Simulation summary

RhTiZn [C2/c]; r²SCAN; ρ<sub>calc</sub>: 8.299 g/cm³; nearest-neighbor distance averaged over all atoms: 2.570 Å; a-axis lattice constant: 4.605 Å; b: 8.424 Å; length of lattice vector c: 4.586 Å; conventional-cell β: 103.5 °